Simulation summary

compound  symmetry  case  theory  remark  result
gas-phase reaction V(NtBu)(NEtMe)3 → V(NtBu)(NEtMe)2 + NEtMe  -  -  a collision-limit estimate on r²SCAN-D4//PBE0-D3(BJ)  not checked against measurements  upper bound on log10(k∞/s⁻¹) at 200 °C -10.5; upper bound on log10(k∞/s⁻¹) at 300 °C -5.0; upper bound on log10(k∞/s⁻¹) at 400 °C -1.2
Cu2SnTe3  Imm2  r2SCAN structure, axes a < c < b  r²SCAN with spin–orbit coupling + Boltzmann transport with a constant relaxation time  the same calculation in r2SCAN missed its lab check on Hall coefficients for a constant mean free path; without dispersion, so weakly bound layers or chains may lie too far apart; its Fermi surface is small, so slight doping could change this greatly; it has a gap, or nearly one, in some functional, so may be no metal; a component's sign depends on the scattering that is assumed; so anisotropic that a polycrystal's value can lie far from the mean  ordinary RH (B ∥ a, B → 0, 295 K) -167 ×10⁻¹⁰ m³/C; low-field Hall coefficient R0 for H ∥ b at T = 295 K -134 ×10⁻¹⁰ m³/C; 295 K low-field ordinary Hall coefficient (B along c, electrons negative, holes positive) -227 ×10⁻¹⁰ m³/C; ordinary RH at 295 K (low-field limit, directional average, negative if electron-like) -176 ×10⁻¹⁰ m³/C
m-HfO₂  -  W at an interstitial site (Wᵢ), charge +3, spin 1/2, about C1 symmetry, nucleus: O with 1 W at 2.05 Å and 3 Hf at 2.17 to 2.19 Å, 2.05 Å from the atom with the most spin  hybrid DFT (HSE06)  -  isotropic hyperfine interaction with the oxygen-17 nucleus -1.48 MHz; oxygen-17 anisotropic hyperfine constant b, defined by A∥ = a + 2b -7.67 MHz; integrated spin magnetization in the atom's Voronoi volume 0.058 electrons; atomic p spin population ρp (PAW sphere) 0.020 electrons
N_O defect in amorphous InGaZnO₄  -  O site with bonds of 1.86 Å to Ga, 2.17 Å to In, and 2.18 and 2.19 Å to Zn before substitution  hybrid DFT (HSE06)  a learned potential made the glass; not checked against measurements, and a related check on crystals missed; a single hole may be bound too weakly; one site in one model  (+/0) level's depth below the conduction band minimum 0.40 eV; (0/-) level's depth below the conduction band minimum 0.68 eV; (+/0) level relative to the valence band maximum 2.18 eV; (0/-) level relative to the valence band maximum 1.90 eV
dissociative (e,2e) reaction of gas-phase SbO₂ leading to neutral SbO and the O⁺ ion  -  -  PBE0-D3(BJ)//ωB97X-D3(BJ)  not checked against measurements  thermodynamic threshold energy at 0 K 16.87 eV
splitting of CH₃C(C)OH* into co-products CH₃CC* and OH* on the (0001) face of ruthenium  -  -  harmonic transition-state theory on r²SCAN+rVV10//rev-vdW-DF2  the same calculation in rev-vdW-DF2 missed its lab check on barriers  200 °C forward rate constant, log10(k/s⁻¹) 7.1; 300 °C forward rate constant, log10(k/s⁻¹) 8.1; 400 °C forward rate constant, log10(k/s⁻¹) 8.8; log10(k_rev/s⁻¹) at 300 °C, per site at unit coverages 2.0
OsSi  Pm-3m  interstitial O  LAK + defect scattering theory  not checked against measurements; spin-orbit coupling would change it  dρ_0/dc (c → 0) 26.0 μΩ cm per at.%
non-bridging O bonded to one Hf near the a-HfO₂/1L WS₂ interface  -  1.4 Å into the amorphous HfO2 from interface 1, total charge 0, reaction: O-H + H′2 → O-H′ + HH′  HSE06+D3(BJ)  one path at one site in one model; not checked against measurements  Ea (forward) 1.63 eV; back-reaction barrier, Eb,rev 1.56 eV; energy change of the reaction (products minus reactants) 0.07 eV